Simulation summary

We ran WC on CaYSeS (space group R3m, #160) and found that its DOS near EF (about ±0.2 eV) is 0.358 states/eV per atom and its average band velocity magnitude at EF is 6.122 10⁵ m/s.
We ran DFT (PBEsol) on V3Al (space group Cmmm, #65) and found that its electron-phonon resistivity at 300 K is 35.7 μΩ cm.
We ran PBEsol+SOC on MgLa2TlN (space group P4/mmm, #123) and found that its calculated band-gap energy is 0.00 eV.
When Zr2AlN (space group R3m, #160) (with the lattice vectors of Zr2GaN) is calculated with vdW-DF2, the DOS near EF (about ±0.2 eV) is 0.452 states/eV per atom and the average band velocity magnitude at EF is 4.103 10⁵ m/s.
We ran optB86b-vdW on Ta2Nb2CN (space group P3m1, #156) (-2% equibiaxial strain in (0001)) and found that its DOS near EF (about ±0.2 eV) is 0.408 states/eV per atom, its strain energy per atom is 16.30 meV per atom and its mean biaxial stress (tension positive) is -9.642 GPa.
When Zn2InN (space group P6_3/mmc, #194) is calculated with hybrid DFT (HSE06) (remark: doubtful: it includes the strain energy of another functional's geometry), the formation energy from the elements is 0.25 eV/atom.
When Sc3AlIr4 (space group Im-3m, #229) is calculated with PET-OMAD-S (machine-learned potential), the mean atomic volume is 15.4 Å³/atom.
When TaPt2 (space group I4/mmm, #139) is calculated with HISS+SOC, the calculated band-gap energy is 0.00 eV.
When GeSi5C5Sn (space group P3m1, #156) is calculated with PET-MAD-S 1.6 (machine-learned potential) (remark: without LO-TO splitting), the ω_max(Γ) is 909 1/cm.
When NaRb2TeF (space group P4/mmm, #123) is calculated with DFT (LDA), the electron effective mass is 0.24 m_e.
When MgZnPoTe (space group Cc, #9) is calculated with DFT (r2SCAN), the mass density is 5.423 g/cm^3, the average nearest-neighbor distance is 2.716 Å, the unit-cell edge length a is 9.069 Å, the lattice constant b is 9.071 Å, the unit-cell edge length c is 7.784 Å and the interaxial angle β in the conventional cell is 125.4 °.
When FeIr2Rh (space group I-4m2, #119) (at 4 GPa) is calculated with mBEEF, the magnetic moment per atom is 0.86 μB/atom.
When NbIrCuAl (space group F-43m, #216) is calculated with PET-OMat-S (machine-learned potential), the lowest q = 0 optical phonon frequency ν_opt (minus sign if imaginary) is 95.43 1/cm.
When Cs2MgC2O6 (space group R-3m, #166) is calculated with DFT (PBEsol), the VRH shear modulus G is 16.32 GPa, the E_Hill is 40.57 GPa, the VRH Poisson's ratio is 0.243, the longitudinal acoustic velocity (polycrystalline average) is 3.461 km s⁻¹ and the speed of sound (shear waves, polycrystal) is 2.016 km s⁻¹.
We ran PET-MAD-S 1.6 (machine-learned potential) on In3Ga2AsSb4 (space group R3m, #160) (remark: without LO-TO splitting) and found that its ω_max(Γ) is 243 1/cm.
We ran DFT (LDA) on ZrNi4Cu (space group F-43m, #216) and found that its DOS near EF (about ±0.2 eV) is 0.590 states/eV per atom.
When KSc2NbO6 (space group R3) is calculated with DFT (r2SCAN), the mean atomic volume is 12.8 Å³/atom.
When Al6P3AsSb2 (space group P3m1, #156) is calculated with PET-OMAD-S (machine-learned potential), the elastic stiffness constant C44 is 29.97 GPa, the VRH Poisson's ratio is 0.290, the calculated Vickers hardness (empirical relation) is 4.900 GPa, the longitudinal acoustic velocity (polycrystalline average) is 5.702 km s⁻¹, the speed of sound (shear waves, polycrystal) is 3.099 km s⁻¹ and the Debye temperature derived from elastic moduli is 359.5 K.
When TlLiMg3O4 (space group Cm, #8) is calculated with BEEF-vdW, the calculated direct band gap is 2.800 eV.
When SrPt2ZnMg (space group I-4m2) is calculated with PET-OMAD-S (machine-learned potential), the bulk modulus B is 86 GPa.
When InAl2 (space group I4/mmm, #139) is calculated with optB86b-vdW (remark: doubtful: it includes the strain energy of another functional's geometry), the formation energy from the elements is 0.13 eV/atom.
We ran hybrid DFT (HSE06) on CaMgAu2Sn (space group I-4m2, #119) (with the lattice vectors of SrMgAu2Sn) and found that its lowest q = 0 optical phonon frequency ν_opt (minus sign if imaginary) is 45.09 1/cm.
We ran MACE-MPA-0 (machine-learned potential) on HfTiO (space group P3m1, #156) and found that its mean atomic volume is 13.9 Å³/atom.
We ran PBEsol+SOC on TiNbMn4 (space group F-43m, #216) and found that its magnetic moment per atom is 0.48 μB/atom.